Simulation summary

When diffusion of the interstitial H along the coincidence interface of tetragonal MoSi2(110) with Ti-terminated TiN(111) (4:9 supercell match, relative rotation 0.1°, with the strain (0.9% and 0.6%) applied to TiN) is calculated with r²SCAN (remark: this method missed its lab check; an idealized interface), the defect segregation energy with respect to bulk MoSi$_2$ (negative = bound) is -1.34 eV.